DFT results

compound  symmetry  functional  enthalpy of formation [eV per atom]
Ni4AgS8  F-43m, no. 216  PET-OMat-S (machine-learned potential)  -0.23